Computed values

Task: estimate the r2SCAN result for Bi3(TeO6)(BO3) in #173.
Answer: average net Bader charge per Bi atom 2.05 e, average net Bader charge per B atom 2.39 e, average net Bader charge per Te atom 3.40 e and average net Bader charge per O atom -1.33 e

Q: What does r2SCAN give for La2FeNiSi4 in #38?
A: The average net Bader charge per La atom is 1.45 e, the average net Bader charge per Fe atom is -0.17 e, the average net Bader charge per Ni atom is -0.53 e and the average net Bader charge per Si atom is -0.55 e.